DFT results

When Bi2Ba2O2S3 (#12) (for T = 300 K) is calculated with r2SCAN+rVV10, the frequency at 50% cumulative lattice thermal conductivity is 41 1/cm and the frequency at 90% cumulative lattice thermal conductivity is 168 1/cm.

We ran r2SCAN+U on Ga4MnO8 (#12) (for T = 300 K) and found that its frequency at 50% cumulative lattice thermal conductivity is 83 1/cm and its frequency at 90% cumulative lattice thermal conductivity is 217 1/cm.

We ran r2SCAN on Ac3CsF10 (#225) (for T = 300 K) and found that its frequency at 50% cumulative lattice thermal conductivity is 31 1/cm and its frequency at 90% cumulative lattice thermal conductivity is 105 1/cm.

We ran r2SCAN+U on RhFe3Zn2O8 (#166) (for T = 300 K) and found that its frequency at 50% cumulative lattice thermal conductivity is 64 1/cm and its frequency at 90% cumulative lattice thermal conductivity is 155 1/cm.